r2SCAN gives MoTi4B2HTe (space group I4/mcm) an average volume per atom of 13 Å3/atom.
HSE06 gives N4H16KMgZn6In2F21 (space group P1) a computed energy gap of 4.7 eV.
r2SCAN+rVV10 predicts that NbCrCoNiO6 (space group R-3) has an average volume per atom of 10 Å3/atom.
r2SCAN predicts that Hf2Sc3N4 (31-2) (space group C2/m) has a surface formation energy of 1.5 J/m^2.